Simulation summary

compound  space group  case  theory  result
L12 AuAg3  -  -  PET-OMAD-S (machine-learned potential)  volume 17 Å³/atom
In4AsSb3  Amm2  on the lattice of Ga4AsSb3  GGA-PBEsol  computed band gap 0.0 eV
NiCdAu3Se4  P-43m  -  GGA-PBE  magnetic moment 0.1 μB/atom
ZrMg4N4  P-43m  (001) plane strained biaxially by +0.5%  PBE0@PBE  computed band gap 4.2 eV